Relaxed structures from a DFT study of one impact of a neutral 25 eV Xe atom on initially bare Si(100), with buckled dimers (p(2×2)), after adding 10.2 Cl per nm²; incident along the normal, aimed at a point 0.1 Å from the highest Si atom, on a line that passes 1.85 Å from Cl 1.0 Å above the top and 0.10 Å from Si at the top

They can include metastable forms, forms that only their symmetry keeps from distorting, and reference structures, such as a clean host or a free molecule. Many lattices were held, and may come from another functional. Learned potentials proposed many of the starting structures, and made any amorphous part.

A slab after an impact (24 Cl, 32 H and 144 Si atoms), relaxed in r2SCAN with the first 64 atoms held:
200
Lattice="10.8715 10.8715 0 -10.8715 10.8715 0 0 0 29.7" pbc="T T F"
H -1.903 3.509 2
H 3.515 3.532 2.007
H -0.791 4.621 2
H 4.622 4.638 2.007
H -4.622 6.233 2.007
H 0.791 6.251 2
H -3.515 7.339 2.007
H 1.903 7.362 2
H -7.338 8.945 2
H 3.533 8.945 2
H -1.92 8.968 2.007
H 8.951 8.968 2.007
H -6.227 10.056 2
H -0.814 10.074 2.007
H 4.644 10.056 2
H 10.057 10.074 2.007
H -10.057 11.669 2.007
H -4.644 11.687 2
H 0.814 11.669 2.007
H 6.227 11.687 2
H -8.951 12.775 2.007
H -3.533 12.798 2
H 1.92 12.775 2.007
H 7.338 12.798 2
H -1.903 14.381 2
H 3.515 14.404 2.007
H -0.791 15.492 2
H 4.621 15.51 2.007
H -4.622 17.105 2.007
H 0.791 17.123 2
H -3.515 18.211 2.007
H 1.903 18.234 2
Si 0 0 2.928
Si -2.718 2.718 2.928
Si 2.718 2.718 2.928
Si -5.436 5.436 2.928
Si 0 5.436 2.928
Si 5.436 5.436 2.928
Si -8.154 8.154 2.928
Si -2.718 8.154 2.928
Si 2.718 8.154 2.928
Si 8.154 8.154 2.928
Si -5.436 10.872 2.928
Si 0 10.872 2.928
Si 5.436 10.872 2.928
Si -2.718 13.589 2.928
Si 2.718 13.589 2.928
Si 0 16.307 2.928
Si -1.359 1.359 4.287
Si -4.077 4.077 4.287
Si 1.359 4.077 4.287
Si -6.795 6.795 4.287
Si -1.359 6.795 4.287
Si 4.077 6.795 4.287
Si -9.513 9.513 4.287
Si -4.077 9.513 4.287
Si 1.359 9.513 4.287
Si 6.795 9.513 4.287
Si -6.795 12.231 4.287
Si -1.359 12.231 4.287
Si 4.077 12.231 4.287
Si -4.077 14.948 4.287
Si 1.359 14.948 4.287
Si -1.359 17.666 4.287
Si 0.006 2.723 5.636
Si -2.715 5.432 5.62
Si -5.438 8.158 5.631
Si -0.002 8.16 5.633
Si 5.432 8.162 5.642
Si -8.156 10.881 5.621
Si -2.71 10.862 5.649
Si 2.71 10.888 5.625
Si 8.154 10.855 5.644
Si -5.427 13.58 5.641
Si 0.01 13.591 5.64
Si 5.437 13.574 5.641
Si -2.717 16.305 5.63
Si -0.002 19.018 5.632
Si 2.712 5.438 5.659
Si 2.708 16.304 5.656
Si -1.35 4.091 6.972
Si -4.075 6.782 6.96
Si 1.355 6.832 7.003
Si -6.792 9.542 6.963
Si -1.338 9.513 7.013
Si 4.081 9.561 6.971
Si -9.51 12.221 6.985
Si -4.081 12.215 7.004
Si 1.361 12.225 7.005
Si 6.778 12.194 7
Si -6.794 14.922 7.003
Si 4.06 14.912 6.997
Si -1.335 14.971 6.978
Si -4.095 17.637 6.983
Si 1.342 17.687 7.01
Si -1.358 20.356 6.997
Si -0.005 5.459 8.343
Si -2.709 8.119 8.316
Si -8.164 8.226 8.312
Si 2.71 8.254 8.315
Si -2.681 13.588 8.292
Si 8.169 13.564 8.279
Si 5.423 16.302 8.294
Si -2.73 18.979 8.335
Si 0.015 21.725 8.337
Si 5.414 5.426 8.364
Si -5.455 10.858 8.374
Si 0.028 10.873 8.387
Si 5.406 10.867 8.41
Si -8.131 13.534 8.365
Si 2.728 13.538 8.392
Si -0.014 16.329 8.387
Si 1.37 4.066 9.638
Si -6.807 6.848 9.588
Si 4.034 6.88 9.631
Si 9.516 12.21 9.645
Si 6.795 14.907 9.59
Si -1.355 6.82 9.727
Si 6.763 9.423 9.684
Si -4.075 9.454 9.654
Si -1.35 12.256 9.689
Si -4.037 14.901 9.654
Si 1.373 14.942 9.689
Si -9.466 9.583 9.751
Si 1.436 9.592 9.789
Si -6.817 12.168 9.81
Si -1.402 17.673 9.775
Si 4.056 12.204 9.858
Si 2.687 5.501 10.934
Si 8.11 10.826 10.94
Si 2.759 16.353 10.948
Si 0.009 2.714 10.966
Si -2.759 5.379 10.962
Si -5.441 8.117 11.018
Si 0.053 8.198 11.047
Si -2.737 10.833 10.952
Si -5.345 13.514 11.04
Si 0.03 19.075 11.034
Si 5.391 8.114 11.104
Si 0.001 13.622 11.062
Si 5.476 13.64 11.076
Si -2.778 16.255 11.118
Si -8.162 10.867 11.314
Si 2.746 10.874 11.371
Si -6.289 15.415 11.977
Si -4.557 6.252 12.131
Si 4.585 15.511 12.217
Si -1.471 3.966 12.274
Si 6.217 6.221 12.262
Si -1.2 9.715 12.303
Si 9.59 9.653 12.312
Si 6.787 12.165 12.325
Si 1.31 17.609 12.327
Si 1.25 6.724 12.435
Si -4.072 12.08 12.413
Si -6.802 9.249 12.548
Si -1.459 14.882 12.454
Si 1.33 1.598 12.578
Si 1.388 12.492 12.626
Si 4.07 9.247 12.679
Si -0.529 0.594 13.639
Si 0.007 5.097 13.608
Cl -2.165 8.433 13.588
Si -2.324 13.047 13.631
Si 8.553 13.081 13.562
Si 0.225 15.985 13.599
Cl -2.229 19.144 13.565
Si -0.497 11.506 13.695
Si 3.437 5.118 13.825
Si -5.478 10.747 13.796
Si 5.455 10.882 13.755
Si 2.965 18.339 13.797
Si 2.721 7.628 14.001
Si 1.708 3.515 14.077
Si 1.866 14.397 14.094
Cl -4.202 6.339 14.176
Si 3.683 15.99 14.325
Si 6.216 6.238 14.68
Cl 2.021 9.583 14.709
Cl -6.784 12.096 14.677
Cl 4.205 12.255 14.664
Cl -0.84 5.789 15.347
Cl 6.824 10.501 15.256
Cl -4.506 9.911 15.384
Cl -5.876 15.459 15.442
Cl -2.77 2.847 15.459
Cl -8.405 8.476 15.533
Cl 0.071 16.887 15.458
Cl 10.595 10.81 15.573
Cl -0.661 10.867 15.646
Cl -2.943 13.374 15.572
Cl -2.927 16.652 15.603
Cl 5.464 7.783 15.759
Cl 2.31 6.834 15.964
Cl 1.399 13.64 15.97
Cl 1.572 2.952 16.06
Si 4.345 16.027 16.63
Cl -5.279 6.69 17.148
Cl 5.191 14.295 17.283
Cl 2.657 16.341 17.735
